First-principles data

IrAl (space group Pm-3m), Re on Al's site by optB86b-vdW on r2SCAN geometries (remark: not checked against measurements) => solution energy of Re relative to bulk Re and bulk Al 4.50 eV
SiCl2OCH3* dissociation to CH3O* and SiCl2* on the Si termination of ZrSi2(021) (c < a < b setting) by optB88-vdW//rev-vdW-DF2 (remark: the same calculation in rev-vdW-DF2 missed its lab check) => activation barrier relative to the adsorbed reactant 1.04 eV
single layer of Al2O3 adopting an α-In2Se3-type lattice, in a form that is polar, but stacked as AbBaC, on its own relaxed lattice by r2SCAN+rVV10 (remark: not checked against measurements) => total energy minus that of the polar structure 6.41 meV per 5-atom cell
monoclinic gallium(III) oxide, Fe(i) center, charge +3, 5 unpaired electrons, no free-carrier scattering, 1e20 defects/cm³, axes b < c < a by PBEsol (partly with r2SCAN force constants) + T-matrix and Boltzmann transport (remark: the same calculation in r2SCAN missed its lab check on dopants that give free carriers; the defect's scattering is probably a little low; leaves out scattering by the defect's spin or reorientation; rough, as a distortion around the defect is nearly unstable) => lattice thermal conductivity along the a axis at 300 K 8.47 W m⁻¹ K⁻¹, b-axis lattice thermal conductivity κ_lat at 300 K 13.0 W m⁻¹ K⁻¹, phonon thermal conductivity normal to the (001) plane at 300 K 11.0 W m⁻¹ K⁻¹
α-cristobalite SiO2(101) slab with single (Q3) silanols at a coverage of 4.9 nm⁻², C atom (bonded to 3 H and Ga; one of 2 alike) of intact adsorbed GaMe2Cl, coverage 0.61 per nm² by r2SCAN ΔSCF on r2SCAN+rVV10 geometries (remark: its lab check passed, but had no case like this) => E_B(C 1s) (adsorbate-free surface E_vac = 0, calibrated to one experimental line) 289.33 eV
low-density a-InGaZnO4 (ρ = 4.75 g/cm³), O atom (neighbours Ga at 1.84 Å (which has 3 O), Ga at 1.88 Å (4 O), Zn at 2.17 Å (5 O); 2.23 Å from the defect) at an O vacancy with one H 3.6 Å away (charge 0; as H on metal; the missing O was bonded to 1 In, 2 Ga and 1 Zn; the metals nearest to the vacant site are Ga at 1.8 Å, Zn at 2.7 Å, Ga at 3.0 Å, Ga at 3.4 Å and Ga at 3.7 Å) by HSE06 on r2SCAN geometries (remark: not checked against measurements; a learned potential made the glass; this form is never the stable one in HSE06) => isotropic ¹⁷O hyperfine constant a_iso -94.0 MHz, smallest-magnitude ¹⁷O A-tensor principal component -76.0 MHz, ¹⁷O hyperfine principal value (intermediate in magnitude) -77.0 MHz, principal ¹⁷O hyperfine coupling constant of largest magnitude -128 MHz
rhodium silicide (space group Pnma), Cr diffusion via vacancies, on Rh's site, paired with a vacancy of Rh, axes b < a < c by optB86b-vdW on r2SCAN geometries (remark: not checked against measurements) => solute–vacancy binding energy (positive = attractive) 0.15 eV
SiO2/Si(111) interface, Si atom (bonded to 3 O at 1.61 to 1.63 Å and 1 Si at 2.33 Å; 1.2 Å from the defect's centre; 2.3 Å into the amorphous SiO2 from the interface) at an O vacancy (charge 0; 2.5 Å into the amorphous SiO2 from the interface) in a stack by PBEsol ΔSCF on HSE06 geometries (remark: atoms' shifts narrowly missed their lab check; one small model of the interface; the frozen core made Si's shifts 12% too large in test molecules; includes this model's interface dipole) => Si 2p binding energy shift with respect to the average in the interior of defect-free silicon 2.49 eV, Si 2p initial-state shift with respect to the average binding energy in the interior of the silicon without the defect 0.87 eV, final-state relaxation part of the Si 2p chemical shift vs. the average line inside defect-free silicon 1.62 eV
AlH(CH3)2 adsorbed on Al-terminated γ-TiAl(110) precovered with 17.5 Al per nm², 1.37 nm² cell by rev-vdW-DF2 (remark: this method missed its lab check on clean surfaces; an adsorbed state may be short-lived) => adsorption energy, with more negative values meaning stronger binding -1.40 eV, coverage-induced change in adsorption energy from the clean surface (positive if weaker) 0.19 eV
second intermediate in the aqueous cleavage of the Si-O bond of Si(CH3)F2-OSiH3 (a cluster model of a low-k organosilicate) by water (helped by H3PO4), 3 further explicit waters, etchant at 1 mol/L, associative path; at this point: adduct by ωB97M-V/SMD//B3LYP-D4 => Si(central)–O(leaving) Wiberg index 0.46, IAO charge on the central Si atom 1.87 e, IAO-derived partial atomic charge on the O being displaced -0.97 e
an O vacancy with added N near the interface of monoclinic HfO2(001) on amorphous SiO2, 0.6 Å into the amorphous SiO2 from interface 1 by HISS (remark: one site in one model; includes a wider rearrangement of the stack; its depth differs with its charge; the same calculation in HSE06 missed its lab check) => ε(+3/+2) − E_VBM (monoclinic HfO2) 1.66 eV
pristine platinum (111) substrate, Si atom (in SiH2; bonded to 2 H, and to 2 Pt of the surface) of the adsorbed product of the step SiH2Cl* → SiH2* + Cl* (earlier: SiH2Cl2 dissociates at its bond to Cl), coverage 0.94 per nm² by r2SCAN on r2SCAN+rVV10 geometries (remark: the program warned about the relaxation's electronic state; the product may have lower forms) => Si Bader charge (ground state) 2.31 e, final-state Bader charge of Si, including the core-hole charge 1.06 e, ΔN_Bader of the adsorbate (core-hole state minus ground state, overestimates charge transfer) 1.64
strontium- and silicon-codoped wurtzite AlN, with 4.17% and 4.17% of cation sites occupied, respectively, stress-free, one quasi-random Al44Sr2Si2N48 cell, lowest unconstrained path found for polarization reversal in 48 formula units by HSE06 on r2SCAN+rVV10 geometries (remark: not checked against measurements) => polarization switching barrier 86.5 meV per formula unit
monoclinic hafnia, (Cu(i) + Ca(Hf)) complex, charge +2, spin 1/2, about C1 symmetry, nucleus: Cu with 4 O at 1.80 to 1.83 Å, 1 Ca at 2.56 Å and 1 Hf at 2.60 Å, part of the defect, 3.86 Å from the atom with the most spin by r2SCAN on HSE06 geometries => site spin magnetisation (Voronoi-cell integration) 0.001 electrons
amorphous multicomponent oxide with In, Ga and Zn cations in a mole ratio of 1:1:4, metal with a share of the trapped electrons at interstitial H (charge -1; with two electrons trapped on metals) by DFT-r2SCAN (remark: such values missed their lab check; a learned potential made the glass; most sites may ionize in a larger cell; most sites include a lasting rearrangement of the glass; most sites are probably less stable than at charge +1) => average magnitude of C_Q(⁶⁷Zn) over 15 such Zn sites 17.4 MHz, minimum magnitude of the ⁶⁷Zn quadrupolar coupling constant C_Q over 15 sites where that atom is Zn 11.3 MHz, ⁶⁷Zn NMR quadrupolar coupling magnitude abs(C_Q), highest of 15 Zn sites 30.3 MHz, spread (1 s.d.) in the absolute value of the nuclear quadrupole coupling constant C_Q of ⁶⁷Zn among 15 sites where the atom is zinc 5.7 MHz
reaction chd* → cyclo[CH2CHCHCHCHCH]* + H* on Mo/Si-terminated tetragonal MoSi2(110), chd: 1,3-cyclohexadiene by rev-vdW-DF2 (remark: not checked against measurements) => reaction energy E_rxn, non-interacting separate adsorbates 0.35 eV